* amorphous In-Ga-Zn oxide (In:Ga:Zn = 2:1:2), O atom (bonded to 1 In, 1 Ga and 1 Zn; to 1 In, 1 Ga and 2 Zn without the defect; 2.84 Å from the defect) at an O vacancy (charge +2; the missing O was bonded to 1 In, 1 Ga and 1 Zn; nearest metals Zn at 2.3 Å, Ga at 2.7 Å, In at 3.0 Å, In at 3.1 Å and Ga at 3.4 Å): LAK on r2SCAN geometries (remark: such values missed their lab check; a learned potential made the glass) quadrupole coupling C_Q of ¹⁷O -4.58 MHz
* (101)-oriented α-cristobalite SiO₂ with a single-silanol surface concentration of 4.9 × 10¹⁴ cm⁻², Al atom (bonded to 4 Cl) of intact adsorbed Al2Cl6, areal coverage of 0.61 per square nanometer: r2SCAN+rVV10 (remark: partly dissociated, with a bond stretched by over 18%; at best metastable, as a reacted form is lower) shortest bond length Al-Cl 2.09 Å, longest bond length Al-Cl 2.31 Å, height above the adsorbate-free surface's top heavy atom 2.5 Å
* the reaction CH2C(CH)CCH* → CH2C(C)CCH* + H* on Ru/Si-terminated CsCl-type RuSi(110): rev-vdW-DF2 (remark: the surface itself rearranges) C-H distance in the transition state (breaking bond) 1.77 Å, magnitude of the transition state's imaginary frequency (rigid slab) 787 cm-1, net Bader charge on the adsorbate in the transition state -2.50 e, zero-point correction to the forward barrier -0.17 eV
* In₂O₃ in the amorphous state, O atom (bonded to 4 In; to 3 In without the defect; 3.08 Å from the defect) at an O vacancy (charge 0; the missing O was bonded to 4 In; nearest metals In at 1.6 Å, In at 1.8 Å, In at 2.2 Å, In at 2.5 Å and In at 3.6 Å): HSE06 on r2SCAN geometries (remark: such values missed their lab check; a learned potential made the glass) quadrupole coupling C_Q of ¹⁷O 3.13 MHz
* a-InGaZnO (In:Ga:Zn = 2:1:3), O atom (bonded to 1 In, 1 Ga and 1 Zn; 3.96 Å from the defect) at interstitial H (charge -1; as a hydroxyl; nearest metals Zn at 2.5 Å, Zn at 2.6 Å, In at 2.7 Å, In at 2.9 Å and Zn at 2.9 Å): HSE06 on r2SCAN geometries (remark: such values missed their lab check; a learned potential made the glass; it may ionize in a larger cell; metals trap two of the electrons, and in HSE06 such forms are almost never as stable as charge +1) quadrupole coupling C_Q of ¹⁷O 4.96 MHz
* bare ruthenium(0001), reaction [C2H3O2]* + Ru(tmm)(CO)3 → [C2H3O2]Ru(tmm)(CO)2* + CO (Ru(tmm)(CO)3 = tricarbonyl(trimethylenemethane)ruthenium) at a full inhibitor layer of acetic acid (bound by AcOH → C2H3O2* + ½ H2; 7.6 per nm²), 1.57 nm² surface unit cell: rev-vdW-DF2//r2SCAN+rVV10 (remark: not checked against measurements) reaction energy (from the separated reactants to the adsorbed products) 1.48 eV, reaction energy (from the separated reactants to the separated products) 1.60 eV
* tetragonal (P42/nmc) HfO2 with La on 6.25% of the cation sites and Mo on 3.12% of the cation sites, stress-free, one quasi-random Hf29La2MoO64 cell: DFT-HSE06 (remark: not checked against measurements; the tetragonal cell is distorted, and is tetragonal only on average) mean optical permittivity 4.43
* Rh (Fm3̄m), unsupported (111) film with a thickness of 1.1 nm, made, 5 monolayers, 300 K, transport along [12̄1]: RPBE on rescaled r2SCAN geometries (remark: not checked against measurements; functionals differ widely on its moments) ballistic conductance per width 25.5 G₀/nm, ballistic conductance per cross-sectional area 1.77 ×10¹⁵ S/m², ratio to the bulk's ballistic conductance per area 0.787, ratio to the bulk's conductivity (at the same constant relaxation time) 0.653